First-principles data

Task: estimate the TASK result for O vacancy in the vicinity of the a-SiO<sub>2</sub>/a-HfO<sub>2</sub> interface (at a depth of 1.2 Å in amorphous HfO<sub>2</sub> from interface 1) (remark: one site in one model; a nearby site is lower; a lower state of another sort isn't counted; a lower structure may be missing; the same calculation in HSE06 missed its lab check).
Answer: Fermi level above the amorphous HfO<sub>2</sub> VBM at which charge states +2 and 0 have equal formation energy 3.49 eV

Q: What does r2SCAN meta-GGA give for O vacancy in the vicinity of the a-Al<sub>2</sub>O<sub>3</sub>/a-HfO<sub>2</sub> interface (z = 0.5 Å into a-Al<sub>2</sub>O<sub>3</sub> (z = 0 at interface 2), bonding neighbors: 2 Al, 1 Hf) (remark: one site in one model; a metastable level in HSE06; the same calculation in HSE06 missed its lab check)?
A: The Fermi level above the amorphous HfO<sub>2</sub> VBM at which charge states +1 and 0 have equal formation energy is 2.15 eV.